DFT results

| formula | space group | functional | formation energy [eV/atom] |
|---|---|---|---|
| monoclinic Zr<sub>3</sub>TiSiAl<sub>3</sub> | Pm | DFT-PBE | -0.45 |